{"compound": "ScInZr4N6", "space_group": "C2/m", "method": "DFT (PBEsol)", "V/N [Å³/atom]": 11.9}
{"compound": "rhombohedral VTiCN", "space_group": "R-3m, #166", "method": "HSE06 hybrid DFT", "D(E) averaged from about 0.2 eV below to about 0.2 eV above EF [states/eV per atom]": 0.331}
{"compound": "orthorhombic MoAs", "space_group": "Cmcm, #63", "method": "HSE06 hybrid DFT", "computed VBM–CBM gap [eV]": 0.00}
{"compound": "rhombohedral Rb3K3TeS2Se3", "space_group": "R3, #146", "system": "+1.5% uniaxial strain along [1-100]", "method": "DFT (PBEsol)", "V/N [Å³/atom]": 35.8}
{"compound": "tetragonal Ta3W2Mo", "space_group": "P4/mmm, #123", "method": "HSE06 hybrid DFT", "bulk elastic modulus [GPa]": 253}
{"compound": "HfTi5W2Zn4", "space_group": "I4/mmm", "method": "AM05", "D(E) averaged from about 0.4 eV below to about 0.4 eV above EF [states/eV per atom]": 0.869}
{"compound": "hexagonal Mo2Si2C", "space_group": "P6_3/mmc, #194", "method": "PET-OMAD-S (machine-learned potential)", "arithmetic mean of the Voigt and Reuss shear moduli [GPa]": 43.67, "VRH Young's modulus [GPa]": 121.2, "C11 [GPa]": 190.3, "C12 [GPa]": 130.8, "C13 [GPa]": 175.7, "C33 [GPa]": 434.3}
{"compound": "hexagonal Zn2InN", "space_group": "P6_3/mmc, #194", "method": "DFT-LDA", "D(E) averaged from about 0.2 eV below to about 0.2 eV above EF [states/eV per atom]": 0.372}
{"compound": "TlHF2", "space_group": "R-3m", "method": "vdW-DF3-opt2", "lowest optical-branch frequency at the BZ center (negative for an imaginary mode) [cm-1]": 85.04}
{"compound": "rhombohedral ordered Sn0.375Si0.625", "space_group": "R3m, #160", "method": "HSEsol", "computed VBM–CBM gap [eV]": 0.60}
{"compound": "tetragonal FrRb3Se2", "space_group": "P-4m2, #115", "method": "DFT (PBEsol)", "average high-frequency dielectric constant": 3.598, "static refractive index n(0) averaged over directions": 1.897}
{"compound": "rocksalt PbTe", "space_group": "Fm-3m, #225", "system": "+2.4% uniaxial strain along [111]", "method": "r²SCAN+rVV10", "E_strain [meV per atom]": 2.474, "uniaxial tensile stress (negative in compression) [GPa]": 1.004}
{"compound": "cubic TiIrCoIn", "space_group": "F-43m, #216", "method": "DFT (PBEsol)", "D(E) averaged from about 0.2 eV below to about 0.2 eV above EF [states/eV per atom]": 0.424, "mean Fermi velocity ⟨vF⟩ [10⁵ m/s]": 3.258, "spin polarization around the Fermi energy [%]": 75.90, "arithmetic mean of the Voigt and Reuss shear moduli [GPa]": 63.74, "VRH Young's modulus [GPa]": 172.9, "C11 [GPa]": 247.9}
{"compound": "Sc2TeSe", "space_group": "P-6m2", "system": "+3% uniaxial strain along [0001]", "method": "rSCAN", "D(E) averaged from about 0.2 eV below to about 0.2 eV above EF [states/eV per atom]": 0.710, "mean Fermi velocity ⟨vF⟩ [10⁵ m/s]": 3.052, "E_strain [meV per atom]": 5.497, "uniaxial tensile stress (negative in compression) [GPa]": 2.474}
{"compound": "tetragonal Co4Zn", "space_group": "I4/m, #87", "system": "at 8 GPa", "method": "PET-OMat-S (machine-learned potential)", "V/N [Å³/atom]": 10.8}
{"compound": "Sr2AgSn3", "space_group": "Cm", "method": "MACE-MPA-0 (machine-learned potential)", "remark": "without LO-TO splitting", "highest optical phonon frequency at Γ [cm-1]": 125}